{"formula": "bare Rh(111) following chlorine adsorption, 4.0 × 10¹⁴ cm⁻² Cl added", "case": "lateral cell area of 0.75 nm²", "xc": "r2SCAN+rVV10", "remark": "r2SCAN+rVV10's magnetism here may be an artefact", "number of cleaved back bonds in the supercell": 0}